Calculated properties

DFT-PBEsol run on W4Ni9 (space group R-3m), (10-11) surface, 7.9 Å film finished: theoretical band gap = 0.00 eV
DFT-HSE06 run on La3NPBi (space group P21/m), (010) surface, 8.6 Å film finished: theoretical band gap = 0.96 eV